formula  case  theory  remark  result
NbI5* → NbI4* + I* on Si-terminated NbSi2(10-12) with 5.2 I nm⁻² preadsorbed  A = 1.53 nm²  optB88-vdW//rev-vdW-DF2  the same calculation in rev-vdW-DF2 missed its lab check on clean surfaces' barriers; it may split as it lands; only an estimate, as no saddle converged  reaction barrier measured from the adsorbed reactant 0.07 eV
surface reaction O2(a) → 2 O(a) on ruthenium (10-15) precovered with 2.4 Me-amd per square nanometre  1.69 nm² cell, Me-amd: N,N'-dimethylacetamidinate  r²SCAN+rVV10//rev-vdW-DF2  the same calculation in rev-vdW-DF2 missed its lab check on clean surfaces' barriers; an adsorbed state may be short-lived; it may split as it lands  reaction barrier measured from the adsorbed reactant 0.03 eV
MoSi2(110) surface step CHCHCHC(a) → CCHCHC(a) + H(a) (tetragonal phase, Mo/Si-terminated)  -  r²SCAN+rVV10//rev-vdW-DF2  the same calculation in rev-vdW-DF2 missed its lab check  reaction barrier measured from the adsorbed reactant 0.81 eV
CH3CO(ads) → CH3C(ads) + O(ads) on the Ir(100) surface  -  r²SCAN+rVV10//rev-vdW-DF2  the same calculation in rev-vdW-DF2 missed its lab check  reaction barrier measured from the adsorbed reactant 0.60 eV
decomposition of SiBr3CH3* into SiBr2CH3* and Br* over Si/Ti-terminated TiSi2(131) in the C54 phase (lattice constants ordered a < b < c)  -  optB88-vdW//rev-vdW-DF2  the same calculation in rev-vdW-DF2 missed its lab check  reaction barrier measured from the adsorbed reactant 0.07 eV; TS energy vs. gas-phase reactant -1.18 eV
the reaction SiCl4* → SiCl3* + Cl* on Rh(100)  -  RPBE//rev-vdW-DF2  the saddle is mainly another motion than the bond's breaking; further bonds break past the saddle; the reactant is unbound in this method, so this means little  reaction barrier measured from the adsorbed reactant 0.32 eV
reaction Al(iPr-amd)(C2H5)2* → Al(C2H5)2* + iPr-amd* on Al-terminated NiAl(100)  iPr-amd: N,N'-diisopropylacetamidinate  RPBE//rev-vdW-DF2  a bond is so stretched that an adsorbate may be little more than its pieces; the reactant is unbound in this method, so this means little  reaction barrier measured from the adsorbed reactant 0.31 eV
the reaction Ta(CH3)(NH)Cl* → Ta(CH3)(NH)* + Cl* on N-terminated ε-TaN(10-11)  -  RPBE//rev-vdW-DF2  an earlier saddle may be higher  reaction barrier measured from the adsorbed reactant 1.00 eV
CH2CHCH2* → CH2CCH2* + H* over Si-terminated NiSi2(111) in the presence of 5.2 CH3 per nm²  A = 1.15 nm²  RPBE//rev-vdW-DF2  -  reaction barrier measured from the adsorbed reactant 1.55 eV; reverse activation energy relative to the separately adsorbed products 1.02 eV; ΔETS relative to the clean surface (gas-phase reference for both) 0.74 eV
surface reaction N2O(ads) → NO(ads) + N(ads) on Mo(110) precovered with 2.3 ethylcyclopentadienyl groups per nm²  A = 1.75 nm²  rev-vdW-DF2  this method missed its lab check on clean surfaces' barriers; an adsorbed state may be short-lived; it may split as it lands  reaction barrier measured from the adsorbed reactant 0.55 eV
the reaction RuH2(PF3)4* → RuH(PF3)4* + H* on Al-terminated RuAl(100) precovered with 14.9 Al per nm²  1.61 nm² cell  rev-vdW-DF2  this method missed its lab check on clean surfaces' barriers; the layer is metastable  reaction barrier measured from the adsorbed reactant 0.25 eV; TS energy vs. gas-phase reactant -0.38 eV
the reaction AlCl2I* → AlClI* + Cl* on Al/Cu-terminated θ-CuAl2(101)  -  optB88-vdW//rev-vdW-DF2  the same calculation in rev-vdW-DF2 missed its lab check  reaction barrier measured from the adsorbed reactant 0.07 eV; TS energy vs. gas-phase reactant -1.66 eV
the reaction Co(CH2CHCH2)(CO)3* → Co(CH2CHCH)(CO)3* + H* on Co/Si-terminated CoSi(100) precovered with 6.4 Cl per nm²  1.56 nm² cell  rev-vdW-DF2  this method missed its lab check on clean surfaces' barriers; the surface itself rearranges; the layer rearranges into a higher form than its reference, and a lower one may exist; the barrier may be too high, as the path starts above the reactants' lowest state  reaction barrier measured from the adsorbed reactant 0.76 eV
SiH3CH3* dissociation to SiH2CH3* + H* on the Ru/Si termination of CsCl-type RuSi(110), Cl-precovered at 7.2 nm⁻²  A = 0.97 nm²  RPBE//rev-vdW-DF2  the layer rearranges into a higher form than its reference, and a lower one may exist; the surface itself rearranges; the reactant is unbound in this method, so this means little  reaction barrier measured from the adsorbed reactant 0.45 eV
the reaction SiCl2F* → SiClF* + Cl* on Si-terminated Mo5Si3(110)  -  r²SCAN+rVV10//rev-vdW-DF2  the same calculation in rev-vdW-DF2 missed its lab check  reaction barrier measured from the adsorbed reactant 0.33 eV
splitting of surface-bound SiF3I into surface-bound SiF2I and one fluorine adatom on the nickel/silicon-terminated (010) face of NiSi (b the shortest axis, c the longest)  -  optB88-vdW//rev-vdW-DF2  the same calculation in rev-vdW-DF2 missed its lab check; the path may rise further; only an estimate, as no saddle converged  reaction barrier measured from the adsorbed reactant 0.27 eV; TS energy vs. gas-phase reactant -0.20 eV